r2SCAN ΔSCF on r2SCAN+rVV10 geometries run on chlorinated α-phase Al2O3(0001) bearing 5.1 terminal chlorine (Cl) and 5.1 bridging OH groups per nm², surface Al atom (bonded to 3 O, and to N of the adsorbate; 2.1 Å below the adsorbate-free surface's top heavy atom; one of 2 alike) beside the adsorbed product of the step O-H* + Hf(NEtMe)4 → O-Hf(NEtMe)3* + HNEtMe, areal coverage of 0.73 per square nanometer (remark: its lab check passed, but had no case like this; the product may have lower forms) finished: XPS chemical shift of Al 2p3/2 from the substrate component = -0.73 eV, initial-state contribution to the Al 2p3/2 core-level shift relative to the substrate peak = -0.75 eV, final-state contribution to the Al 2p3/2 core-level shift relative to the substrate peak = 0.02 eV
PBEsol ΔSCF on r2SCAN+rVV10 geometries run on bare AlN(10-10), surface Al atom (bonded to 3 N, and to N of the adsorbate; 0.1 Å above the adsorbate-free surface's top heavy atom; one of 3 alike) beside reacted ZrCp(NMe2)3 (split into C9H17N2Zr (on Al and N) and C2H6N (on Al)), coverage 0.59 per nm² (remark: its lab check passed, but had no case like this; other products may be lower) finished: XPS chemical shift of Al 2p3/2 from the substrate component = 0.01 eV
PBEsol ΔSCF on r2SCAN+rVV10 geometries run on hydroxyl-terminated hexagonal La2O3(0001) with a surface OH density of 10.0 nm⁻², Al atom (in C4H10AlO; bonded to O and C, and to 2 O of the surface) of the adsorbed product of the step O-H* + AlMe2(OiPr) → O-AlMe(OiPr)* + CH4, areal coverage of 0.83 per square nanometer (remark: not checked against measurements; one of several forms of this termination; the surface is metastable, as it has a lower form; the product may have lower forms; a little less sure, as it converged slowly) finished: ΔBE(Al 2p3/2) vs. Al bonded to O and 2 C in AlMe2(OiPr) gas = -2.70 eV